Compound, Space group, Case, Theory, Remark, Result
tetragonal Sr3Ru2O7, -, "neutral Sr vacancy (V_Sr), site 4e at 0 0 0.18, Sr-rich", r2SCAN, -, formation energy 5.3 eV
LaV2O6(IO3), Pbcm, hole self-trapping, r2SCAN, -, EST 0.57 eV; height of the level above the top of the valence band 1.46 eV; structural distortion energy ΔE_dist 0.89 eV; hopping barrier 0.27 eV
diamond-cubic Si, -, "Sb_i migration, singly positive", HSE06, "In r2SCAN a form with the displaced host atom further from the guest, or the host further rearranged, lies up to 0.3 eV below the lowest compact form", 3D migration barrier 0.92 eV
2H-WSe2, P63/mmc, Sb on W's site, HSE06, -, transition level ε(0/-) measured from the VBM 0.55 eV; transition level ε(0/-) measured down from the CBM 0.97 eV
SrSiS3, C2/m, "(11-1) surface plane, S termination above S and SiS, from the bulk band edges", r2SCAN, -, ionization potential (IP) 6.3 eV
HgCd2Te3, Cmc21, Li on Hg's site, DD-RSH-CAM, -, transition level ε(0/-) measured from the VBM 0.04 eV; transition level ε(0/-) measured down from the CBM 1.36 eV
CaPt4Au, F-43m, "(110) surface plane, half a plane of Pt termination above CaPt2Au", r2SCAN, -, workfunction 4.8 eV
La3ZrSb5, P63/mcm, "(11-20) surface plane, Sb termination above 2 La", r²SCAN+rVV10, -, γ_surf 0.9 J/m2
V0.25Mo0.75, Im-3m, random solid solution, r2SCAN, -, mixing enthalpy -91.7 meV per atom; regular-solution interaction parameter -0.489 eV per shared site; crystal density 9.37 g/cm³; (V − V_Vegard)/V_Vegard 0.0 %
monoclinic HfO2, P21/c, complex of an interstitial N atom and a Ta substitutional on Hf (N_i–Ta_Hf), HSE06, Ta_Hf–N_i can rearrange into a lower defect; N_i can rearrange into a lower defect, "binding energy of the complex (Fermi level at the host's own trapped hole's level, isolated defects minus complex) -0.14 eV; binding energy of the complex (EF = Ev + Eg/2, isolated defects minus complex) 0.55 eV; binding energy of the complex (neutral pair from neutral constituents, isolated defects minus complex) 2.53 eV"
Y8SiAs4S3, R-3m, "(10-11) surface plane, half a plane of Y termination above As2S2", r2SCAN, -, workfunction 2.9 eV
ZnGaAsS, R3m, Co substitutional on Zn (Co_Zn), r²SCAN with HSE06 band edges, further charges may be stable, number of unpaired electrons in the 0 charge state 3; number of unpaired electrons in the -1 charge state 2
Ca2B6O11, P21/c, "C substitutional on O (C_O), site 4e at 0.11 0.64 0.03", r²SCAN with HSE06 band edges, further charges may be stable, 0–0 transition energy for electron capture starting from charge state 0 3.96 eV; reorganization energy for electron capture by the q = 0 defect 1.20 eV; mean energy of the phonons coupled to electron capture by a center of charge 0 106 meV; lower bound on the Huang–Rhys factor S for electron capture in charge state 0 11.4; classical barrier for nonradiative electron capture in the 0 charge state 1.57 eV; PL band maximum ħω_max for radiative capture of a CBM electron in charge state 0 2.75 eV
Bi2Si2O7, C2/m, Pb on Bi's site, DD-RSH-CAM, -, transition level ε(+/-) measured from the VBM 1.50 eV; transition level ε(+/-) measured down from the CBM 3.01 eV
SrMg2O3, Immm, "(011) surface plane, half a plane of Sr termination above O, from the bulk band edges", r2SCAN, -, conduction band minimum below the vacuum level -0.4 eV
GaN, -, "N migration by the vacancy mechanism, wurtzite, charge +3", r2SCAN, not checked against measurements, "Em (second-shortest jump, 3.18 Å) 2.53 eV"
InGaZnO4, P2/m, "complex of the Ga vacancy and a Sn substitutional on Ga (V_Ga–Sn_Ga), an ordered alloy", HSE06, -, spin magnetic moment in the -2 charge state 0 μB
La3SiN4F, Pnma, "(100) surface plane, NF termination above 2 La, from the bulk band edges", r2SCAN, -, ionization potential (IP) 4.1 eV
scheelite-type CaMoO4, -, native Mo interstitial (Mo_i), r²SCAN with HSE06 band edges, further charges may be stable, transition level ε(+/0) measured from the VBM 3.69 eV; transition level ε(+/0) measured down from the CBM 1.19 eV
Hf5Si3, P63/mcm, "(10-11) surface plane, half a plane of Hf termination above Si", r2SCAN, -, γ_surf 2.2 J/m2
SrMg3TiN4, I41/a, "Mg on Sr's site, in the growth that favours it most", r²SCAN with HSE06 band edges, -, E_form at the VBM (q = +1) 1.43 eV; E_form at the VBM (q = 0) 1.71 eV; E_form at the VBM (q = -1) 5.02 eV; E_form at the VBM (q = -2) 8.62 eV
C6H6N4O3Pb, P-1, "F substitutional on O (F_O), site 2i at 0.21 0.11 0.02", r²SCAN+rVV10 with HSE06 band edges, -, ZPL (h⁺ capture at q = 0) 2.15 eV; Franck–Condon shift for hole capture at charge 0 1.99 eV; average phonon energy for hole capture in charge state 0 80 meV; lower limit of the Huang-Rhys parameter for hole capture at q = 0 25.0; classical hole capture barrier from the configuration coordinate diagram (initial charge 0) 0.00 eV
Pb4ZrTi3O12, I4mm, "(100) surface plane, Pb4O4 termination above ZrTi3O8, from the bulk band edges", r2SCAN, -, conduction band minimum below the vacuum level 2.5 eV
Nb2AuSn, I4/mmm, "(101) surface plane, Sn termination above Nb and, on the other side, Nb termination above Au", r2SCAN, -, average surface formation energy 1.99 J/m2; average isotropic surface stress (positive = tensile) 2.0 N/m
AgZnVO4, I-4, Co on Zn's site, r²SCAN with HSE06 band edges, further charges may be stable, transition level ε(2+/+) measured from the VBM 0.26 eV; transition level ε(2+/+) measured down from the CBM 3.50 eV; transition level ε(+/0) measured from the VBM 1.26 eV; transition level ε(+/0) measured down from the CBM 2.50 eV
SrRu2O6, P63/mcm, "(0001) surface plane, half a plane of Sr termination above 3 O", r2SCAN, -, m_loc of the uppermost Ru sites 1.34 μB
Sc6AsS5, C2/m, "(10-1) surface plane, Sc6AsS5 termination above Sc6AsS5", r2SCAN, -, outward relaxation of surface Sc atoms relative to the slab center -0.19 angstrom; outward relaxation of surface S atoms relative to the slab center 0.10 angstrom; outward relaxation of surface As atoms relative to the slab center 0.29 angstrom
NH4NaMnP2O7·3H2O, Cc, "(010) surface plane, H termination above 2 H, from the bulk band edges", r²SCAN+U, -, ionization potential (IP) 5.2 eV
CdCl2-type NiI2, -, "(0001) surface plane, I termination above Ni, from the bulk band edges", r²SCAN+U+rVV10, -, ionization potential (IP) 6.1 eV
Li4SrP2, R-3m, "Mg substitutional on Li (Mg_Li), site 6c at 0 0 0.14", r²SCAN with HSE06 band edges, -, transition level ε(+/0) measured from the VBM 1.62 eV; transition level ε(+/0) measured down from the CBM 0.03 eV
RbTiO(PO4), Pna21, interstitial O, HSE06, -, transition level ε(0/2-) measured from the VBM 3.54 eV; transition level ε(0/2-) measured down from the CBM 1.25 eV
K3OI, Pm-3m, Ba substitutional on K (Ba_K), HSE06, -, transition level ε(+/0) measured from the VBM 2.30 eV; transition level ε(+/0) measured down from the CBM 0.08 eV